1. methyl-terminated OSG (SiCOH) with Me/Si ≈ 0.33 (Si30C10O55H30 cell), reaction Si-CH3 + CH3OH → Si-OCH3 + CH4 of one molecule with one Si-CH3 bond, at one 1.83 Å bond picked for a low product, with the attacked Si bonded to 3 O and 1 C, and the leaving C to 3 H and 1 Si at angles of 110°, 111° and 112° to the bond, at the transition state: r2SCAN+rVV10 (remark: the glass is a bond-switching model) ν_imag (rest of the glass frozen) 1102 1/cm, Si(attacked)–C(leaving) distance 2.08 angstrom, internuclear distance r between the attacked silicon and the oxygen of the attacking molecule 1.78 angstrom, separation of the migrating hydrogen from the molecule-derived oxygen 1.19 angstrom, distance d(C–H) between the leaving and transferred atoms 1.37 angstrom
2. a-TeO2, reaction Te-O + H2O → Te-OH + H-O of one molecule with one Te-O bond, at the saddle point for breaking a typical 2.13 Å bond between the Te under attack (4 O neighbors) and the leaving O (2 Te neighbors, bond angle 132°): r2SCAN+rVV10 (remark: a learned potential made the glass) ν_imag (rest of the glass frozen) 520 1/cm, Te(attacked)–O(leaving) distance 2.75 angstrom, internuclear distance r between the attacked tellurium and the oxygen of the attacking molecule 2.11 angstrom, separation of the migrating hydrogen from the molecule-derived oxygen 1.24 angstrom, distance d(O–H) between the leaving and transferred atoms 1.19 angstrom